{"formula": "LaCrOSe2", "sg": "C2/m", "case": "(010) surface, 5.8 Å film", "xc": "r2SCAN meta-GGA", "largest atomic spin magnetic moment [μ_B]": 3.599, "average DOS within approximately ±0.2 eV of the Fermi level [states/eV per atom]": 0.127, "spin polarisation of the electronic states near the Fermi level [%]": 100}
{"formula": "Y3Au3Ag3In2Ga", "sg": "Imm2", "xc": "GGA-PBEsol", "density [g/cm³]": 10.31, "mean nearest-neighbor separation [Å]": 2.886, "lattice parameter along the a axis [Å]": 4.850, "cell length b [Å]": 14.46, "lattice parameter c [Å]": 6.799, "mean In–neighbor distance (8 nearest neighbors) [Å]": 3.008}
{"formula": "Fr5AuBr4", "sg": "I4/mmm", "xc": "HSE06 hybrid DFT", "calculated minimum direct energy gap [eV]": 3.010}
{"formula": "(010) Pb3S2Te surface", "sg": "C2/c, monoclinic", "case": "13.0 Å film", "xc": "HISS", "E_vac − E_VBM [eV]": 5.22}
{"formula": "intermetallic TaAu5", "sg": "Amm2, orthorhombic", "case": "Hf_Ta defect, 1 in 6", "xc": "HISS", "average DOS within approximately ±0.4 eV of the Fermi level [states/eV per atom]": 0.376}
{"formula": "CsKPdH2 (cesium potassium palladium hydride)", "sg": "I4mm, tetragonal", "case": "K_Cs^{0} defect, 25-atom cell", "xc": "rSCAN", "calculated largest Eg near the Fermi energy [eV]": 1.274, "calculated HOMO-LUMO energy gap ΔEHL [eV]": 1.274}
{"formula": "IrPtGe4 (iridium platinum germanide)", "sg": "I4_1/amd, tetragonal", "xc": "r2SCAN meta-GGA", "average DOS within approximately ±0.4 eV of the Fermi level [states/eV per atom]": 0.243}
{"formula": "ordered Hf0.6Zr0.4S1.6Te0.4", "case": "Nb_Zr defect (next to 6 S) in a sheet, 1 in 4", "xc": "rev-vdW-DF2", "remark": "doubtful", "electron work function [eV]": 5.32}
{"formula": "intermetallic ScZr4Cu", "sg": "P4/mmm, tetragonal", "xc": "rMS-RPBEl", "remark": "doubtful: it includes the strain energy of another functional's geometry", "heat of formation [eV/atom]": -0.05}
{"formula": "ZrIBr2", "sg": "Ama2", "case": "Cl substituting for I, 1 in 8", "xc": "r2SCAN meta-GGA", "remark": "doubtful: the cells may differ in a second way, such as a distortion that only some of them made, so their differences needn't come from the stated change", "average DOS within approximately ±0.4 eV of the Fermi level [states/eV per atom]": 0.302}
{"formula": "intermetallic Ti4Pd4Zn", "sg": "I4/mmm, tetragonal", "xc": "r²SCAN+SOC", "remark": "doubtful: it includes the strain energy of another functional's geometry", "heat of formation [eV/atom]": -0.48}
{"formula": "SrTeO3", "sg": "P2_1/c, monoclinic", "case": "S_O defect (site 3 of 3), 1 in 24", "xc": "r2SCAN meta-GGA", "substitution energy E_sub [eV]": 2.41}
{"formula": "ZnNiGaO4 (zinc nickel gallium oxide)", "sg": "Imma, orthorhombic", "case": "Au_Zn defect, 1 in 4", "xc": "PBEsol+DMFT", "largest long-lived d-shell local moment in the paramagnetic state [μ_B]": 1.511, "largest instantaneous d-shell moment m_inst [μ_B]": 1.704}
{"formula": "(010) Ba2ZnNAs surface", "sg": "P2_1/m, monoclinic", "case": "6.2 Å film", "xc": "BEEF-vdW", "electron affinity (EA) [eV]": 3.06}
{"formula": "RuO2 (ruthenium oxide)", "sg": "P4_2/mnm, tetragonal", "case": "F_O defect, 1 in 16", "xc": "rVV10", "average DOS within approximately ±0.4 eV of the Fermi level [states/eV per atom]": 0.665}
{"formula": "(110) intermetallic Ni3ZnAl2 surface", "sg": "P4/mmm, tetragonal", "case": "8.1 Å film", "xc": "r2SCAN meta-GGA", "electron work function [eV]": 4.83}
{"formula": "(001) intermetallic Mg5Pt6In surface", "sg": "Immm, orthorhombic", "case": "12.5 Å film", "xc": "optPBE-vdW", "average DOS within approximately ±0.2 eV of the Fermi level [states/eV per atom]": 0.397}
{"formula": "Ag8SbAsP", "sg": "C2", "xc": "PET-MAD-S 1.6 (machine-learned potential)", "remark": "doubtful: the cell and its end members may not have kept one structure", "ΔH_mix relative to Ag8SbP2 (C2/m) and Ag8SbAs2 (C2/m) [meV/atom]": 3.898}
{"formula": "δ′-Ti2N", "sg": "I41/amd", "case": "(101) surface, 11.2 Å film", "xc": "r²SCAN+rVV10", "average DOS within approximately ±0.2 eV of the Fermi level [states/eV per atom]": 0.709}
{"formula": "AuAlS2 (gold aluminum sulfide)", "sg": "C2/c, monoclinic", "xc": "HSE06 hybrid DFT", "heat of formation [eV/atom]": -0.80}
{"formula": "Ba2Ag2Zn4GaPb", "sg": "C2, monoclinic", "xc": "MS1", "remark": "doubtful: it includes the strain energy of another functional's geometry", "ΔH_mix relative to BaAgZn2Ga (Imm2) and BaAgZn2Pb (Imm2) [meV/atom]": -13.69}
{"formula": "TaSi2 (tantalum silicide)", "sg": "P3_212, trigonal", "case": "La_Ta defect, 1 in 9", "xc": "r²SCAN+SOC", "average DOS within approximately ±0.4 eV of the Fermi level [states/eV per atom]": 0.270}
{"formula": "(110) half-Heusler TiRhSb surface", "sg": "F-43m, cubic", "case": "10.7 Å film", "xc": "r²SCAN+D3(BJ)-ATM", "electron affinity (EA) [eV]": 4.11}
{"formula": "Cu2HgSiSe4", "sg": "I-42m", "case": "neutral Si-on-Cu antisite, 32-atom cell, from the pure elements", "xc": "GGA-PBEsol", "remark": "doubtful", "defect formation enthalpy ΔHf [eV]": 1.94}